{"compound": "LiCa2AgF6", "space_group": "R3", "method": "PBEsol+D3(BJ)", "volume [Å³/atom]": 13.6}
{"compound": "tetragonal Ta2AuAl", "space_group": "No. 123", "method": "PBEsol", "Debye temperature from elastic constants [K]": 302.1}
{"compound": "tetragonal Na2BaSrP2", "space_group": "No. 115", "method": "HISS", "elastic stiffness c13 [GPa]": 16.99, "elastic stiffness c33 [GPa]": 66.17, "elastic stiffness c44 [GPa]": 11.12, "Poisson's ratio (Voigt–Reuss–Hill average)": 0.295, "longitudinal acoustic velocity (polycrystalline average) [km/s]": 4.266, "polycrystalline transverse sound velocity [km/s]": 2.302}
{"compound": "monoclinic CuAlGaS3Br", "space_group": "No. 8", "method": "PET-MAD-S 1.6 (machine-learned potential)", "volume [Å³/atom]": 21.5}
{"compound": "triclinic PtS2Cl6", "space_group": "No. 2", "system": "under an applied pressure of 6 GPa", "method": "DD-PBE0", "calculated band gap E_g [eV]": 3.03}
{"compound": "tetragonal Y3HfZn4", "space_group": "No. 123", "method": "HSE06", "calculated band gap E_g [eV]": 0.00}
{"compound": "Ti5W3", "space_group": "Cmmm", "method": "HSE06", "calculated band gap E_g [eV]": 0.00}
{"compound": "tetragonal InAl2BN4", "space_group": "No. 111", "system": "+3% (001) biaxial strain", "method": "MS2", "energy difference ΔE with respect to the unstrained lattice [meV per atom]": 17.77, "avg. in-plane stress (+ = tension) [GPa]": 9.072}
{"compound": "AuCuIn2Te4", "space_group": "I-42m", "method": "PET-OMat-S (machine-learned potential)", "heat of formation [eV per atom]": -0.27}
{"compound": "orthorhombic Ba2CuNiGe6", "space_group": "No. 38", "method": "PBEsol", "K_0 [GPa]": 75}
{"compound": "tetragonal CdCo2P2", "space_group": "No. 139", "system": "+1.5% (100) biaxial strain", "method": "MACE-MPA-0 (machine-learned potential)", "remark": "without LO-TO splitting", "highest Γ-point phonon frequency [1/cm]": 375}
{"compound": "orthorhombic Nb3CN2", "space_group": "No. 38", "method": "r2SCAN", "volume [Å³/atom]": 11.7}
{"compound": "LaInSi2", "space_group": "P-3m1", "system": "-4.5% biaxial strain in the (11-20) plane", "method": "PET-OMAD-S (machine-learned potential)", "remark": "without LO-TO splitting", "highest Γ-point phonon frequency [1/cm]": 352}
{"compound": "tetragonal SrCaLa2Pt", "space_group": "No. 123", "method": "r2SCAN+SOC", "heat of formation [eV per atom]": -0.47}
{"compound": "RbMgSbI6", "space_group": "P312", "system": "at 6 GPa", "method": "BEEF-vdW", "lowest optical phonon frequency at Γ (imaginary shown as negative) [1/cm]": -34.74}
{"compound": "tetragonal WNb", "space_group": "No. 131", "method": "r2SCAN+SOC", "mean density of states in a window of roughly ±0.2 eV centred on E_F [states/eV per atom]": 0.882}